Simulation summary

We ran r2SCAN on HSE06 geometries on a complex of a C substitutional on Al and a Ga substitutional on Al in corundum (Al2O3) (charge state +2, total spin 1/2, approximate point group C1) and found that its net unpaired spin on all aluminum atoms combined is -0.02 electrons, its net unpaired spin on all carbon atoms combined is 0.00 electrons, its net unpaired spin on all gallium atoms combined is 0.00 electrons and its net unpaired spin on all oxygen atoms combined is 1.02 electrons.